{"compound": "polar orthorhombic hafnia", "space_group": "Pca21", "system": "F(O), charge 0, spin 1/2, on the O site with 3 Hf at a mean 2.10 Å, about C1 symmetry, nucleus: O with 4 Hf at 2.12 to 2.21 Å, 2.14 Å from the atom with the most spin", "method": "DFT-HSE06", "remark": "this charge is never the stable one; the electron may be partly the host's own", "principal ¹⁷O hyperfine value (smallest in size) [MHz]": -1.92, "principal ¹⁷O hyperfine value (middle in size) [MHz]": -2.79, "principal ¹⁷O hyperfine value (largest in size) [MHz]": -24.3, "core-polarization part of the isotropic ¹⁷O hyperfine coupling [MHz]": 4.59}
{"compound": "hexagonal lanthana", "system": "V(O), charge -1, spin 1/2, on the O site with 6 La at a mean 2.73 Å, about C3v symmetry, nucleus: O with 4 La at 2.35 to 2.45 Å, 4.63 Å from the atom with the most spin, mean of 3 alike", "method": "DFT-HSE06", "remark": "this charge is never the stable one; the defect's images may have set the spin's place", "principal ¹⁷O hyperfine value (smallest in size) [MHz]": -1.67, "principal ¹⁷O hyperfine value (middle in size) [MHz]": -1.70, "principal ¹⁷O hyperfine value (largest in size) [MHz]": -2.31, "core-polarization part of the isotropic ¹⁷O hyperfine coupling [MHz]": -0.03}
{"compound": "wurtzite ZnO", "space_group": "P63mc", "system": "Au on Zn's site, charge 0, spin 1/2, about Cs symmetry, nucleus: O with 3 Zn at 1.94 to 2.02 Å and 1 Au at 2.04 Å, 2.04 Å from the atom with the most spin, mean of 2 alike", "method": "DFT-HSE06", "principal ¹⁷O hyperfine value (smallest in size) [MHz]": 3.85, "principal ¹⁷O hyperfine value (middle in size) [MHz]": 5.27, "principal ¹⁷O hyperfine value (largest in size) [MHz]": -43.1, "core-polarization part of the isotropic ¹⁷O hyperfine coupling [MHz]": 12.5}
{"compound": "rutile TiO2", "space_group": "P42/mnm", "system": "interstitial H, charge 0, spin 1/2, about C1 symmetry, nucleus: O with 3 Ti at 1.89 to 2.05 Å, 2.05 Å from the atom with the most spin", "method": "DFT-HSE06", "principal ¹⁷O hyperfine value (smallest in size) [MHz]": 0.10, "principal ¹⁷O hyperfine value (middle in size) [MHz]": 4.92, "principal ¹⁷O hyperfine value (largest in size) [MHz]": 5.83, "core-polarization part of the isotropic ¹⁷O hyperfine coupling [MHz]": -0.12}
{"compound": "low quartz (silicon dioxide)", "system": "Au(Si), charge 0, spin 1/2, about C1 symmetry, nucleus: O with 1 Si at 1.61 Å and 1 Au at 1.92 Å, part of the defect, 2.64 Å from the atom with the most spin", "method": "DFT-HSE06", "principal ¹⁷O hyperfine value (smallest in size) [MHz]": 0.94, "principal ¹⁷O hyperfine value (middle in size) [MHz]": -1.28, "principal ¹⁷O hyperfine value (largest in size) [MHz]": -5.73, "core-polarization part of the isotropic ¹⁷O hyperfine coupling [MHz]": 0.79}
{"compound": "beta-Ga2O3", "space_group": "C2/m", "system": "interstitial Ga, charge +2, spin 1/2, about Cs symmetry, nucleus: O with 4 Ga at 1.90 to 2.17 Å, 2.93 Å from the atom with the most spin", "method": "DFT-HSE06", "remark": "this charge is never the stable one", "principal ¹⁷O hyperfine value (smallest in size) [MHz]": -67.6, "principal ¹⁷O hyperfine value (middle in size) [MHz]": -67.6, "principal ¹⁷O hyperfine value (largest in size) [MHz]": -97.3, "core-polarization part of the isotropic ¹⁷O hyperfine coupling [MHz]": 7.01}
{"compound": "disilicon dinitride oxide", "space_group": "Cmc21", "system": "V(Si), charge +1, spin 1/2, about C1 symmetry, nucleus: O with 1 Si at 1.64 Å, with the most spin", "method": "DFT-HSE06", "remark": "the state is in doubt", "principal ¹⁷O hyperfine value (smallest in size) [MHz]": 81.5, "principal ¹⁷O hyperfine value (middle in size) [MHz]": 84.3, "principal ¹⁷O hyperfine value (largest in size) [MHz]": -276, "core-polarization part of the isotropic ¹⁷O hyperfine coupling [MHz]": 101}
{"compound": "rutile germania", "system": "nearest-neighbor H(i)–V(Ge) pair, charge -2, spin 1/2, about Cs symmetry, nucleus: O with 2 Ge at 1.78 Å, 2.79 Å from the atom with the most spin, mean of 2 alike", "method": "DFT-HSE06", "principal ¹⁷O hyperfine value (smallest in size) [MHz]": -3.01, "principal ¹⁷O hyperfine value (middle in size) [MHz]": -3.11, "principal ¹⁷O hyperfine value (largest in size) [MHz]": -12.2, "core-polarization part of the isotropic ¹⁷O hyperfine coupling [MHz]": 2.25}